Computed values

formula	system	method	average Mo–Cl bond length [angstrom]	average Mo–OH₂ bond length [angstrom]	total number of HBs donated to the outer solvating waters	number of H-bonds accepted by the solute from the outer waters
[MoCl5(H2O)]⁻(aq)	geometry: octahedral, multiplicity: 3	B3LYP-D4/C-PCM with 12 explicit outer waters	2.411	2.022	2	6